1. Pt$_{3}$ScCa$_{2}$Ge$_{4}$ in P$\bar{4}$m2, #115: DFT (r2SCAN) heat of formation -0.85 eV per atom
2. CdAgMgY in F$\bar{4}$3m, #216: DFT (r2SCAN) heat of formation -0.32 eV per atom